Relaxed structures from a DFT study of interstitial H near the interface of HfO2 on GaN(0001)

They can include metastable forms and reference structures, such as a clean host or a free molecule. Learned potentials proposed many of the starting structures, and made any amorphous part.

A periodic cell (Ga75H5Hf36N75O73, charge -1), relaxed in r2SCAN:
264
Lattice="11.4785 0 0 -0.4415 11.47 0 0.3635 -0.1144 23.3649" pbc="T T T"
N 6.715 0.412 0.082
N 8.948 2.594 0.071
N 5.781 3.35 0.075
N 2.568 3.966 0.1
N 10.98 4.718 0.143
N 4.892 6.372 0.105
N 1.831 7.018 0.119
N 10.243 7.868 0.094
N 0.991 10.245 0.11
N 0.563 1.576 0.185
N 6.994 8.632 0.198
N 4.161 9.34 0.208
N 8.007 5.63 0.263
N 9.325 10.92 0.325
N 3.667 0.966 0.368
Ga 4.378 4.555 0.7
Ga 0.552 8.421 0.692
Ga 8.81 9.072 0.718
Ga 8.479 0.839 0.778
Ga 10.732 2.904 0.811
Ga 7.543 3.779 0.771
Ga 1.264 5.255 0.786
Ga 9.835 6.101 0.817
Ga 5.836 10.072 0.837
Ga 2.793 10.585 0.763
Ga 5.39 1.611 0.878
Ga 2.243 2.192 0.886
Ga 6.625 6.855 0.93
Ga 3.553 7.595 0.872
Ga -0.342 11.375 0.99
N 8.469 0.757 2.747
N 7.577 3.809 2.745
N 4.446 4.566 2.705
N 0.514 8.386 2.698
N 8.881 9.131 2.718
N 5.38 1.532 2.808
N 2.269 2.251 2.824
N 10.679 2.996 2.781
N 1.361 5.311 2.751
N 9.78 6.096 2.772
N 6.665 6.85 2.837
N 3.577 7.614 2.804
N 5.826 9.97 2.793
N 2.729 10.66 2.757
N -0.376 11.408 2.886
Ga 6.714 0.266 3.431
Ga 3.608 0.972 3.407
Ga 8.904 2.529 3.406
Ga 5.798 3.33 3.389
Ga 2.7 4.053 3.396
Ga 11.089 4.795 3.404
Ga 8.021 5.583 3.421
Ga 4.888 6.326 3.418
Ga 1.798 7.098 3.393
Ga 10.225 7.891 3.376
Ga 7.131 8.659 3.407
Ga 4.058 9.411 3.4
Ga 0.982 10.131 3.425
Ga 9.307 10.907 3.414
Ga 0.505 1.743 3.462
N 5.808 3.307 5.342
N 10.22 7.887 5.344
N 6.708 0.235 5.372
N 3.605 0.986 5.357
N 0.501 1.757 5.402
N 8.905 2.522 5.366
N 2.711 4.06 5.356
N 11.099 4.81 5.365
N 8.018 5.59 5.37
N 4.912 6.35 5.364
N 1.815 7.107 5.356
N 7.135 8.645 5.362
N 4.051 9.401 5.358
N 0.957 10.155 5.378
N 9.326 10.922 5.368
Ga 8.467 0.738 6.023
Ga 5.377 1.51 5.973
Ga 2.28 2.267 5.987
Ga 10.661 3.039 6.038
Ga 7.579 3.8 5.99
Ga 4.48 4.569 5.993
Ga 1.383 5.326 6.009
Ga 9.791 6.104 5.998
Ga 6.68 6.867 6.003
Ga 3.584 7.624 5.997
Ga 0.497 8.377 6.018
Ga 8.893 9.145 6.027
Ga 5.814 9.915 6.005
Ga 2.726 10.672 5.998
Ga 11.096 11.432 6
N 5.39 1.494 7.91
N 2.284 2.271 7.93
N 7.59 3.797 7.931
N 4.496 4.57 7.933
N 9.8 6.106 7.949
N 2.72 10.678 7.944
N 11.538 -0.02 7.952
N 8.472 0.728 7.974
N 10.671 3.046 8.008
N 1.391 5.329 7.974
N 6.678 6.871 7.956
N 3.578 7.628 7.953
N 0.491 8.383 7.974
N 8.893 9.152 7.984
N 5.811 9.906 7.952
Ga 3.625 1.003 8.543
Ga 5.82 3.276 8.546
Ga 6.696 0.213 8.591
Ga 0.535 1.749 8.601
Ga 8.886 2.515 8.61
Ga 2.741 4.048 8.563
Ga 11.103 4.846 8.642
Ga 8.023 5.594 8.559
Ga 4.908 6.358 8.601
Ga 1.821 7.119 8.612
Ga 10.2 7.879 8.649
Ga 4.049 9.409 8.595
Ga 0.944 10.181 8.569
Ga 9.353 10.926 8.649
Ga 7.127 8.646 8.655
N 6.706 0.195 10.534
N 3.647 1.011 10.466
N 5.826 3.246 10.46
N 2.782 4.037 10.496
N 8.05 5.604 10.466
N 4.034 9.426 10.546
N 0.939 10.197 10.503
N 0.568 1.759 10.569
N 8.88 2.505 10.574
N 4.85 6.377 10.551
N 1.789 7.119 10.593
N 10.193 7.886 10.609
N 7.112 8.649 10.602
N 9.375 10.932 10.611
N 11.124 4.852 10.653
Ga 2.374 2.272 11.137
Ga 10.67 3.026 11.075
Ga 7.526 3.852 11.136
Ga 1.485 5.273 11.149
Ga 0.466 8.452 11.134
Ga 2.711 10.722 11.082
Ga 8.443 0.684 11.172
Ga 5.408 1.495 11.161
Ga 4.566 4.537 11.159
Ga 6.664 6.826 11.207
Ga 3.557 7.67 11.183
Ga 11.578 -0.025 11.261
Ga 9.716 6.117 11.283
Ga 5.783 9.928 11.272
Ga 8.865 9.149 11.353
H 6.377 5.184 12.017
O 10.624 2.768 12.922
H 8.864 9.235 12.904
O 2.495 11.014 12.866
O 5.375 1.268 12.963
O 2.486 2.345 13.032
O 7.539 3.559 13.002
O 4.685 4.1 12.983
O 2.042 5.261 12.969
O 0.598 8.623 13.013
O 0.331 0.055 13.135
O 8.329 0.576 13.099
O 9.192 6.179 13.053
O 6.409 7.165 13.056
O 3.336 7.924 13.06
O 5.604 9.988 13.135
Hf 8.851 2.431 13.92
Hf 6.364 5.202 13.902
Hf 1.528 7.041 13.889
Hf 0.694 1.902 13.998
Hf 3.917 0.825 14.148
Hf 5.073 8.145 14.181
Hf 1.237 10.186 14.349
Hf 3.335 4.334 14.392
O 4.65 6.081 14.522
Hf 6.87 11.112 14.624
O 11.421 6.008 14.688
Hf 9.402 6.154 14.998
O 6.769 9.066 15.011
O 9.136 4.057 15.066
O 3.122 10.431 15.148
O 1.885 0.78 15.175
O 1.465 3.402 15.214
O 10.494 1.786 15.384
O 2.388 5.922 15.45
O 5.564 0.418 15.545
O 7.768 1.709 15.543
O 3.959 2.517 15.468
O 7.424 6.274 15.514
O 1.467 8.28 15.49
O 6.008 4.102 15.684
O 11.324 10.15 15.81
O 8.546 10.74 15.875
O 9.67 7.94 16.219
O 4.288 8.399 16.173
Hf 0.663 4.954 16.327
Hf 5.988 2.275 16.639
Hf 7.836 8.885 16.65
Hf 10.712 0.17 16.687
Hf 9.358 3.131 16.917
O 9.949 5.285 16.893
Hf 4.205 10.424 16.866
Hf 2.502 2.211 17.037
Hf 2.953 7.159 16.996
Hf -0.033 8.581 17.184
O 6.234 10.2 17.163
Hf 6.65 5.465 17.333
O 4.624 5.846 17.257
O 2.396 4.341 17.369
O 0.692 6.592 17.53
O 0.84 1.189 17.573
O 7.513 3.488 17.552
O 11.366 3.59 17.603
O 3.53 0.521 17.707
O 6.907 7.503 17.858
O 2.01 8.91 17.882
O 9.795 1.422 18.061
O 4.423 2.852 18.08
O 10.631 10.191 18.216
O 6.086 0.942 18.344
O 8.187 9.596 18.669
Hf 3.811 4.749 18.777
O 8.394 5.794 18.846
Hf 10.366 5.625 18.869
O 4.406 9.864 18.859
O 3.076 6.74 19.057
O 10.373 7.656 19.127
Hf 11.526 2.258 19.196
O 5.853 4.883 19.213
Hf 6.368 10.604 19.174
O 2.157 2.691 19.321
Hf 4.322 1.189 19.592
O 10.059 3.71 19.64
Hf 7.904 7.602 19.677
Hf 2.837 8.948 19.711
Hf 9.626 10.492 19.961
O 11.379 0.579 20.333
O 8.342 0.192 20.444
O 6.419 8.932 20.422
O 2.306 10.718 20.364
O 5.534 2.54 20.674
O 1.372 5.11 20.68
O 5.691 0.092 20.75
O 1.321 7.892 20.827
O 3.905 4.723 20.944
O 9.012 8.756 21.004
Hf 6.152 4.447 21.107
O 10.073 5.892 21.093
O 3.983 7.933 21.127
O 6.888 6.481 21.164
O 11.688 2.866 21.29
O 7.922 3.437 21.263
Hf 10.813 7.843 21.296
O 11.143 9.875 21.259
O 2.95 1.483 21.351
Hf 2.156 3.347 21.418
Hf 2.616 6.447 21.398
Hf 7.067 1.369 21.506
Hf 1.425 -0.042 21.628
Hf 9.986 3.921 21.669
Hf 5.776 8.033 22.044
H 8.273 5.748 22.636
H 3.987 0.952 22.713
H 9.798 10.804 22.679

A periodic cell (Ga75H5Hf36N75O73, charge -1), relaxed in r2SCAN:
264
Lattice="11.4785 0 0 -0.4415 11.47 0 0.3635 -0.1144 23.3649" pbc="T T T"
N 6.703 0.432 0.092
N 8.975 2.618 0.137
N 5.775 3.388 0.105
N 2.567 4.015 0.085
N 10.237 7.878 0.073
N 0.985 10.261 0.095
N 0.562 1.638 0.224
N 10.986 4.734 0.182
N 4.84 6.434 0.193
N 1.808 7.039 0.202
N 6.968 8.657 0.216
N 4.122 9.366 0.213
N 7.995 5.653 0.285
N 9.325 10.944 0.298
N 3.666 1 0.408
Ga 4.38 4.596 0.702
Ga 0.523 8.444 0.706
Ga 8.798 9.091 0.674
Ga 8.474 0.861 0.781
Ga 7.54 3.8 0.783
Ga 1.25 5.26 0.836
Ga 9.826 6.118 0.821
Ga 5.815 10.098 0.841
Ga 2.777 10.623 0.781
Ga 5.392 1.651 0.889
Ga 2.238 2.231 0.901
Ga 10.745 2.934 0.875
Ga 6.609 6.881 0.947
Ga 3.528 7.643 0.946
Ga -0.341 11.425 0.954
N 4.431 4.6 2.727
N 0.493 8.417 2.709
N 8.868 9.162 2.7
N 8.457 0.783 2.751
N 5.372 1.566 2.824
N 2.262 2.291 2.842
N 10.668 3.03 2.833
N 7.564 3.839 2.762
N 1.348 5.337 2.79
N 9.766 6.126 2.783
N 5.803 10.001 2.8
N 2.709 10.693 2.772
N 6.651 6.881 2.856
N 3.555 7.655 2.862
N -0.387 11.436 2.867
Ga 6.702 0.297 3.431
Ga 3.598 1.008 3.411
Ga 8.885 2.558 3.413
Ga 5.784 3.366 3.399
Ga 2.693 4.086 3.42
Ga 11.07 4.831 3.432
Ga 8.007 5.613 3.427
Ga 4.874 6.358 3.435
Ga 1.773 7.131 3.415
Ga 10.203 7.923 3.375
Ga 7.12 8.693 3.399
Ga 4.04 9.451 3.424
Ga 0.959 10.163 3.425
Ga 9.299 10.933 3.398
Ga 0.499 1.765 3.466
N 10.203 7.918 5.349
N 6.691 0.273 5.375
N 3.589 1.021 5.367
N 0.488 1.782 5.409
N 8.879 2.557 5.375
N 5.791 3.346 5.359
N 2.693 4.095 5.378
N 11.075 4.848 5.394
N 7.997 5.624 5.38
N 4.894 6.384 5.386
N 1.794 7.137 5.376
N 7.121 8.68 5.361
N 4.033 9.436 5.377
N 0.938 10.18 5.38
N 9.312 10.956 5.358
Ga 11.522 -0.014 5.998
Ga 8.454 0.769 6.013
Ga 5.361 1.549 5.974
Ga 2.263 2.3 5.992
Ga 10.64 3.062 6.027
Ga 7.56 3.84 6.002
Ga 4.46 4.603 6.005
Ga 1.363 5.359 6.024
Ga 9.76 6.142 6.01
Ga 6.666 6.904 6.005
Ga 3.562 7.656 6.006
Ga 0.478 8.405 6.028
Ga 8.881 9.181 6.018
Ga 5.8 9.954 5.995
Ga 2.704 10.705 5.997
N 11.526 -0.003 7.949
N 5.369 1.545 7.918
N 2.262 2.308 7.939
N 5.796 9.955 7.939
N 2.697 10.709 7.938
N 8.459 0.765 7.964
N 10.643 3.063 7.993
N 7.567 3.846 7.955
N 4.465 4.607 7.95
N 1.36 5.357 7.989
N 9.751 6.147 7.966
N 6.66 6.915 7.966
N 3.554 7.658 7.969
N 0.478 8.401 7.986
N 8.886 9.191 7.975
Ga 3.601 1.029 8.53
Ga 6.684 0.264 8.572
Ga 0.508 1.769 8.582
Ga 8.863 2.548 8.598
Ga 5.795 3.327 8.554
Ga 2.708 4.085 8.577
Ga 11.053 4.868 8.609
Ga 7.986 5.641 8.598
Ga 4.89 6.395 8.591
Ga 1.801 7.137 8.641
Ga 7.118 8.706 8.621
Ga 4.035 9.448 8.578
Ga 0.93 10.198 8.578
Ga 9.338 10.964 8.642
Ga 10.187 7.917 8.658
N 3.621 1.033 10.448
N 6.696 0.279 10.508
N 0.536 1.767 10.543
N 5.801 3.334 10.487
N 2.733 4.075 10.533
N 4.87 6.403 10.547
N 4.04 9.464 10.515
N 0.934 10.195 10.51
N 8.846 2.545 10.571
N 11.017 4.862 10.573
N 7.961 5.657 10.552
N 1.784 7.105 10.639
N 10.183 7.921 10.613
N 7.112 8.741 10.566
N 9.357 10.978 10.601
Ga 5.373 1.551 11.123
Ga 2.324 2.271 11.09
Ga 10.653 3.041 11.06
Ga 7.529 3.869 11.119
Ga 4.507 4.601 11.14
Ga 1.337 5.261 11.147
Ga 6.647 6.966 11.131
Ga 2.704 10.733 11.086
Ga 8.434 0.727 11.184
Ga 3.569 7.704 11.186
Ga 0.466 8.456 11.187
Ga 5.778 10.021 11.222
Ga 11.569 -0.027 11.26
Ga 9.7 6.159 11.303
Ga 8.87 9.202 11.346
O 5.32 1.442 12.914
O 10.586 2.669 12.873
H 8.851 9.284 12.891
O 2.541 11.011 12.871
O 2.434 2.341 12.992
O 7.55 3.903 13.014
O 4.743 4.315 13.004
O 1.251 4.908 12.984
O 6.342 7.043 12.951
O 3.447 8.12 13.001
O 0.692 8.53 13.047
O 0.34 -0.046 13.11
O 8.343 0.715 13.102
H 3.176 5.903 13.141
O 9.415 6.259 13.103
O 5.727 10.148 13.079
Hf 1.676 6.903 13.824
Hf 8.824 2.612 13.879
Hf 0.594 1.746 14.023
Hf 2.955 4.152 13.977
Hf 3.973 0.827 14.142
Hf 5.184 8.37 14.088
Hf 6.24 5.3 14.158
Hf 1.432 10.026 14.406
Hf 7.071 11.167 14.681
O 4.763 6.474 14.832
O 6.973 9.111 14.879
Hf 9.473 6.128 15.033
O 0.03 6.196 15.011
O 1.921 0.659 15.128
O 9.541 4.023 15.086
O 3.326 10.442 15.129
O 10.511 1.604 15.333
O 1.397 3.23 15.284
O 2.002 8.138 15.349
O 3.969 2.544 15.4
O 2.483 5.612 15.385
O 5.708 0.506 15.479
O 7.469 6.35 15.478
O 7.913 1.791 15.561
O 6.282 4.061 15.729
O 0.013 9.916 15.86
O 8.685 10.693 15.888
O 4.651 8.592 16.141
O 9.638 7.882 16.254
Hf 0.787 4.888 16.4
Hf 3.583 7 16.539
Hf 7.841 8.791 16.634
Hf 10.875 0.028 16.65
Hf 5.948 2.282 16.685
Hf 9.259 2.928 16.922
Hf 4.382 10.557 16.872
Hf 2.571 2.192 16.989
O 9.13 5.16 17.129
O 6.411 10.255 17.117
O 4.855 5.594 17.2
Hf 11.36 8.411 17.373
O 0.857 1.255 17.51
O 2.346 4.239 17.513
Hf 6.984 5.337 17.491
O 11.138 3.692 17.595
O 3.5 0.476 17.67
O 0.265 6.355 17.702
O 7.463 3.198 17.759
O 7.041 7.399 17.911
O 1.739 8.864 17.915
O 9.877 1.294 18.044
O 4.434 2.837 18.058
O 5.939 0.767 18.246
O 10.61 10.13 18.243
O 3.243 6.817 18.617
O 8.191 9.54 18.716
O 4.446 9.7 18.743
Hf 3.825 4.836 18.808
Hf 10.199 5.446 18.87
Hf 11.546 2.203 19.17
O 5.877 4.841 19.199
O 10.148 7.569 19.187
Hf 6.374 10.538 19.185
O 2.243 2.446 19.346
O 8.237 5.655 19.327
Hf 2.832 8.761 19.517
Hf 4.253 1.167 19.576
O 10.019 3.541 19.697
Hf 7.906 7.606 19.781
Hf 9.62 10.464 19.973
O 2.393 10.589 20.294
O 8.317 0.159 20.42
O 11.383 0.578 20.374
O 1.79 5.001 20.418
O 6.399 8.914 20.464
O 5.54 2.496 20.641
O 5.671 0.041 20.702
O 1.367 7.677 20.784
Hf 6.248 4.433 21.049
O 4.112 4.748 21.017
O 3.986 7.761 21.047
O 10.271 5.764 21.107
O 9.033 8.773 21.108
O 11.255 9.772 21.1
O 0.312 2.94 21.266
O 7.952 3.31 21.314
O 6.837 6.491 21.312
Hf 10.842 7.769 21.26
O 2.998 1.371 21.397
Hf 2.256 3.27 21.384
Hf 7.033 1.322 21.481
Hf 1.076 11.288 21.535
Hf 2.695 6.372 21.57
Hf 10.02 3.831 21.707
Hf 5.718 8.033 22.085
H 8.246 5.762 22.657
H 9.775 10.871 22.651
H 3.971 0.972 22.75

A periodic cell (Ga75H5Hf36N75O73, charge +1), relaxed in r2SCAN:
264
Lattice="11.4785 0 0 -0.4415 11.47 0 0.3635 -0.1144 23.3649" pbc="T T T"
N 6.726 0.444 0.063
N 0.589 1.642 0.131
N 8.927 2.625 0.055
N 5.763 3.436 0.059
N 2.563 4.028 0.138
N 10.961 4.751 0.145
N 4.879 6.421 0.131
N 10.274 7.888 0.076
N 1.004 10.284 0.102
N 1.85 7.065 0.19
N 7.02 8.654 0.201
N 4.171 9.373 0.19
N 3.657 1.02 0.306
N 8.009 5.66 0.259
N 9.337 10.958 0.296
Ga 4.361 4.611 0.74
Ga 0.557 8.465 0.714
Ga 8.842 9.099 0.698
Ga 2.804 10.63 0.746
Ga 8.486 0.871 0.782
Ga 5.389 1.665 0.828
Ga 10.712 2.941 0.793
Ga 7.539 3.816 0.775
Ga 1.239 5.298 0.822
Ga 9.83 6.137 0.825
Ga 5.848 10.104 0.832
Ga 2.248 2.242 0.897
Ga 3.562 7.652 0.924
Ga -0.328 11.433 0.949
Ga 6.641 6.879 0.955
N 8.456 0.785 2.74
N 7.559 3.838 2.743
N 4.429 4.602 2.727
N 0.501 8.421 2.708
N 8.876 9.161 2.703
N 2.724 10.697 2.737
N 5.365 1.567 2.766
N 2.257 2.281 2.824
N 10.66 3.024 2.77
N 1.336 5.345 2.776
N 9.759 6.126 2.777
N 3.567 7.651 2.837
N 5.817 9.999 2.784
N -0.385 11.447 2.849
N 6.653 6.879 2.851
Ga 6.696 0.301 3.413
Ga 3.601 1.005 3.398
Ga 8.885 2.558 3.402
Ga 5.78 3.355 3.386
Ga 2.678 4.085 3.405
Ga 11.061 4.822 3.41
Ga 8.004 5.607 3.431
Ga 4.877 6.359 3.437
Ga 1.779 7.132 3.407
Ga 10.21 7.92 3.377
Ga 7.126 8.692 3.404
Ga 4.047 9.451 3.404
Ga 0.969 10.172 3.408
Ga 9.301 10.935 3.393
Ga 0.486 1.773 3.451
N 5.778 3.326 5.339
N 10.189 7.903 5.345
N 6.676 0.263 5.357
N 3.581 1.008 5.351
N 0.469 1.778 5.39
N 8.867 2.546 5.367
N 2.676 4.081 5.362
N 11.059 4.833 5.374
N 7.982 5.605 5.382
N 4.886 6.369 5.377
N 1.785 7.129 5.37
N 7.11 8.666 5.363
N 4.024 9.424 5.355
N 0.928 10.178 5.363
N 9.301 10.943 5.35
Ga 11.509 -0.019 5.986
Ga 8.439 0.753 6.003
Ga 5.35 1.535 5.971
Ga 2.247 2.283 5.975
Ga 10.626 3.055 6.022
Ga 7.539 3.817 6.003
Ga 4.447 4.585 5.984
Ga 1.344 5.345 6.008
Ga 9.748 6.126 6.002
Ga 6.651 6.888 6.008
Ga 3.558 7.645 5.992
Ga 0.461 8.402 6.01
Ga 8.871 9.168 6.017
Ga 5.785 9.942 5.986
Ga 2.695 10.689 5.984
N 11.497 -0.013 7.939
N 5.352 1.52 7.916
N 2.236 2.273 7.921
N 4.442 4.578 7.924
N 5.768 9.931 7.934
N 2.678 10.674 7.93
N 8.436 0.732 7.959
N 10.619 3.052 7.995
N 7.528 3.805 7.965
N 1.329 5.338 7.984
N 9.724 6.121 7.965
N 6.632 6.884 7.973
N 3.547 7.632 7.954
N 0.435 8.395 7.972
N 8.864 9.165 7.98
Ga 3.583 0.998 8.508
Ga 2.691 4.051 8.543
Ga 6.659 0.232 8.572
Ga 0.481 1.754 8.579
Ga 8.843 2.512 8.583
Ga 5.741 3.302 8.572
Ga 11.022 4.853 8.614
Ga 7.96 5.603 8.579
Ga 4.858 6.345 8.595
Ga 1.779 7.141 8.577
Ga 7.091 8.682 8.609
Ga 4.014 9.416 8.577
Ga 0.9 10.19 8.559
Ga 9.319 10.938 8.64
Ga 10.152 7.884 8.662
N 3.605 0.985 10.424
N 6.664 0.218 10.518
N 5.714 3.298 10.526
N 2.696 4.036 10.48
N 7.92 5.588 10.534
N 4.004 9.41 10.539
N 0.889 10.192 10.499
N 0.492 1.753 10.551
N 8.829 2.492 10.562
N 10.985 4.863 10.629
N 4.825 6.326 10.565
N 1.754 7.135 10.555
N 7.079 8.698 10.555
N 9.336 10.937 10.613
N 10.132 7.864 10.653
Ga 1.346 5.292 10.989
Ga 5.343 1.495 11.127
Ga 2.313 2.239 11.062
Ga 10.617 3.025 11.069
Ga 7.477 3.786 11.054
Ga 6.607 6.912 11.07
Ga 3.537 7.644 11.142
Ga 0.429 8.445 11.129
Ga 2.669 10.706 11.057
Ga 8.4 0.679 11.174
Ga 5.744 9.956 11.243
Ga 11.54 -0.031 11.271
Ga 4.418 4.536 11.282
Ga 9.6 6.114 11.347
Ga 8.823 9.171 11.346
O 1.752 5.228 12.821
O 5.377 1.325 12.929
O 2.453 2.097 12.906
O 10.579 2.791 12.933
O 7.447 3.685 12.93
H 2.614 4.747 12.944
O 6.458 6.961 12.908
H 8.796 9.25 12.903
O 2.578 10.889 12.866
O 0.655 8.591 13.006
O 8.315 0.637 13.107
O 3.456 7.736 13.057
O 5.697 9.952 13.115
O 0.335 0.008 13.152
O 4.263 4.398 13.164
O 9.018 6.131 13.184
Hf 0.739 1.918 13.918
Hf 8.804 2.492 13.914
Hf 1.649 7.052 13.865
Hf 3.946 0.799 14.091
Hf 6.972 5.35 14.098
Hf 5.198 8.119 14.153
Hf 1.257 10.18 14.345
O 0.064 5.962 14.638
Hf 6.982 11.035 14.643
O 5.22 6.204 14.784
O 8.852 4.186 15.035
O 6.899 8.964 14.96
Hf 9.638 6.276 15.1
O 1.935 0.794 15.164
O 1.502 3.293 15.16
Hf 4.11 4.514 15.186
O 3.131 10.438 15.171
O 2.601 5.947 15.35
O 10.432 1.868 15.384
O 5.673 0.299 15.52
O 1.491 8.266 15.476
O 7.804 1.704 15.56
O 4.181 2.388 15.551
O 6.107 4.097 15.666
O 7.665 6.444 15.762
O -0.07 10.197 15.851
O 8.6 10.669 15.902
O 4.33 8.364 16.116
Hf 0.829 4.843 16.222
O 9.808 7.976 16.269
Hf 10.703 0.175 16.67
Hf 6.088 2.122 16.715
Hf 7.825 8.686 16.697
O 10.102 5.235 16.784
Hf 4.271 10.352 16.839
Hf 2.55 2.032 16.921
Hf 9.403 3.142 16.896
Hf 2.983 7.142 17.02
O 2.628 4.165 17.094
O 6.321 10.073 17.139
O 4.598 5.624 17.153
Hf 0.094 8.611 17.224
O 0.865 6.52 17.417
Hf 6.687 5.441 17.473
O 0.886 1.193 17.613
O 7.547 3.466 17.577
O 11.45 3.615 17.579
O 3.572 0.402 17.726
O 2.116 8.89 17.893
O 9.829 1.476 18.035
O 6.784 7.456 18.018
O 4.408 2.693 18.184
O 10.68 10.223 18.196
O 6.194 0.839 18.306
O 8.521 5.872 18.679
O 8.281 9.453 18.667
Hf 3.748 4.581 18.826
Hf 10.504 5.642 18.782
O 4.503 9.828 18.856
O 3.131 6.622 19.01
O 10.748 7.65 19.084
Hf 11.558 2.321 19.199
O 5.809 4.832 19.243
Hf 6.479 10.484 19.158
O 2.005 3.211 19.383
Hf 4.401 1.003 19.636
O 10.083 3.781 19.578
Hf 2.938 8.904 19.744
Hf 7.933 7.512 19.8
Hf 9.73 10.443 19.945
O 11.479 0.571 20.295
O 8.445 0.127 20.398
O 2.507 10.711 20.421
O 6.526 8.903 20.492
O 5.824 -0.007 20.735
O 5.588 2.427 20.708
O 1.499 7.936 20.899
O 3.869 4.665 20.981
O 1.261 5.269 21.027
O 9.977 5.962 20.978
O 9.153 8.678 20.958
O 2.89 1.564 21.134
O 4.096 7.872 21.069
O 7.936 3.418 21.229
Hf 6.117 4.344 21.18
O 6.887 6.4 21.197
O 11.258 9.839 21.202
O 11.581 2.874 21.285
Hf 10.967 7.785 21.278
Hf 7.18 1.302 21.471
Hf 2.039 3.401 21.502
Hf 2.722 6.437 21.545
Hf 1.497 -0.057 21.586
Hf 9.951 3.989 21.634
Hf 5.803 8.024 22.103
H 8.243 5.787 22.636
H 9.785 10.87 22.648
H 3.985 1.016 22.655
